Q: What does r²SCAN+rVV10 give for the reaction Si-H* + InMe3 → Si-InMe2* + CH4 (ligand exchange on a hydrogen-ended surface) on 4H-SiC(0001) with a monolayer of H bonded atop the surface Si atoms, one per Si (in-plane supercell area of 0.98 nm²) (remark: on the hexagonally stacked one of this polytype's two terraces)?
A: The length of the newly formed In–Si bond in the product is 2.64 Å.